DFT-r2SCAN run on N2 Pt1 Rh1 Sr2 in Pmmm, #47 finished: electrons per atom (filled shells, Pt 5d) = 8.6, band centre from the Fermi level (filled shells, Pt 5d) = -3.82 eV, electrons per atom (filled shells, Rh 4d) = 8.0, band centre from the Fermi level (filled shells, Rh 4d) = -2.32 eV, electrons per atom (filled shells, N 2p) = 4.3, band centre from the Fermi level (filled shells, N 2p) = -4.37 eV